r2SCAN gives NiCeGe (space group P6$_3$/mmc) a formation energy of -0.7 eV/atom. r2SCAN predicts that CaBa$_2$BN$_3$ (space group P4/mmm) has a formation energy of -1.0 eV/atom.